Computed values

AgIrBa2C (space group P4/mmm) | DFT (LDA) | ΔHf: -0.13 eV/atom
Ti2HfS5Se (space group P3m1) | DFT-r2SCAN (remark: doubtful: it includes the strain energy of another functional's geometry) | ΔHf: -1.57 eV/atom
In4GeBi2S (space group I-42m) | DFT-PBEsol | compression modulus: 41 GPa
CdLi2GeSe2Te2 (space group Fmm2), (010)-plane biaxial strain: -1% | M05 | theoretical band gap: 2.48 eV
Cu2CdSiTe4 (space group I-42m), on the lattice of Cu2ZnSiTe4 | DFT-HSE06 | theoretical direct band gap: 1.485 eV
Mg3S2Se (space group Cc) | DFT-HSE06 | theoretical band gap: 4.07 eV
RbCdIrI2Br2Cl2 (space group P1) | DFT-HSE06 | average volume per atom: 35.6 Å3/atom
Lu2BrClI4 (space group Pm) | PET-OMat-S+D3(BJ) (machine-learned potential) | ΔHf: -1.86 eV/atom
Pb3Sn2Se6 (space group C2) | SCAN+rVV10 | average volume per atom: 29.4 Å3/atom
ZnSiPSb (space group Cc), +1.5% biaxial strain in the (001) plane, other dimensions held | PBEsol+D3(BJ) | strain energy: 5.575 meV per atom | mean in-plane stress σ∥ (positive = tensile): 2.448 GPa
Au2RhSc (space group P4/mmm), -1.5% uniaxial strain parallel to [110] | DFT-PBEsol | lowest Γ-point phonon frequency excluding acoustic modes (imaginary reported as negative): 98.11 cm^-1
AgScS2 (space group P-42_1m) | DFT-r2SCAN (remark: doubtful) | average electron effective mass: 2.02 m₀
NbTaCa4N6 (space group C2) | DFT-PBEsol | compression modulus: 126 GPa
ZnCd2MgS4 (space group Pmm2) | DFT-PBEsol | lowest Γ-point phonon frequency excluding acoustic modes (imaginary reported as negative): 49.13 cm^-1 | average high-frequency dielectric constant: 5.625 | lattice thermal conductivity (κxx + κyy + κzz)/3 at 300 K: 9.739 W m⁻¹ K⁻¹ | isotopically pure lattice thermal conductivity κ_pure at 300 K, averaged over x, y and z: 10.11 W m⁻¹ K⁻¹ | orientationally averaged refractive index in the long-wavelength limit: 2.372
WTiN2 (space group P-6m2) | DFT (LDA) | N(E) within ~0.2 eV of EF: 0.431 states/eV per atom | average Fermi velocity: 5.350 10⁵ m/s
PdLaCa (space group I4mm) | rSCAN | theoretical band gap: 0.00 eV
Zn4CdS5 (space group R3m) | DFT-PBEsol | ΔHf: -0.77 eV/atom
ZnAuGe (space group F-43m) | DFT-HSE06 | N(E) within ~0.2 eV of EF: 0.248 states/eV per atom | average Fermi velocity: 12.42 10⁵ m/s | G_VRH: 16.89 GPa | Hill Young's modulus EH: 47.75 GPa | C11: 104.7 GPa | C12: 85.51 GPa
PdSrSi (space group P6_3/mmc) | DFT-r2SCAN | crystal density: 5.207 g/cm³ | average nearest-neighbor distance: 2.722 Å | a: 4.152 Å | lattice parameter c: 9.492 Å | average of the 3 shortest interatomic distances from the Pd site: 2.397 Å
Ti2Hf2AsSb (space group I4mm) | PET-OMAD-S (machine-learned potential) | maximum zone-centre vibrational frequency of the computational cell: 318.2 cm^-1
Sn3CaSe4 (space group Pm-3m) | DFT-r2SCAN | average volume per atom: 27.1 Å3/atom
Tl3OCl (space group C2/m) | r2SCAN+rVV10 | ΔHf: -0.82 eV/atom
TiHf3C4 (space group P4/mmm) | DFT-HSE06 | theoretical band gap: 0.00 eV
Ni4BP (space group P4/mmm) | DFT-PBEsol | compression modulus: 228 GPa
Au2MgO4 (space group I4_1/a) | r2SCAN+D3(BJ) | average electron effective mass: 3.37 m₀
orthorhombic GaLaO3 (space group Pnma) | DFT-PBEsol (remark: doubtful: the cell and its end members may not have kept one structure) | energy of mixing ΔE_mix (reference states: La2O3 and Ga2O3, both in space group Pbcn): -132.0 meV per atom
AlIr2Mg2 (space group Immm) | vdW-DF-C09 (remark: doubtful: it includes the strain energy of another functional's geometry) | ΔHf: -0.45 eV/atom
Cd3Zn2Se2Te3 (space group R3m) | Stillinger-Weber (force field) (remark: without LO-TO splitting) | top zone-centre optical mode: 293 cm^-1
IrRuZrSc (space group F-43m) | DFT-HSE06 | theoretical band gap: 0.00 eV
cubic WO3 | SevenNet-l3i5 (machine-learned potential) | lowest Γ-point phonon frequency excluding acoustic modes (imaginary reported as negative): -107.1 cm^-1
B4PAsSb2 (space group Pmm2) | r2SCAN+D3(BJ) | average volume per atom: 15.0 Å3/atom
Sn2MgBeP4 (space group I-42m) | DFT-PBEsol | C13: 54.25 GPa | C33: 89.65 GPa | C44: 48.09 GPa | Poisson's ratio from the Hill-averaged bulk and shear moduli: 0.278 | polycrystalline P-wave velocity: 5.633 km s⁻¹ | shear sound speed (polycrystalline): 3.122 km s⁻¹